Calculated properties

A C atom (in C8H25HfN4; bonded to 3 H and N; C-N 1.45 Å; one of 6 alike) of reacted Hf(NMe2)4 (turned into C8H25HfN4 (with H from the slab, on Hf and O)) on hydroxylated monoclinic HfO2(001) surface (7.6 bridging OH/nm²) (at a coverage of 0.95/nm²) was studied in r²SCAN+rVV10 (remark: other products may be lower), where its minimum C–H bond length equals 1.09 angstrom, its largest bonded C–H distance equals 1.10 angstrom and its vertical distance above the highest heavy atom of the adsorbate-free surface equals 3.9 angstrom.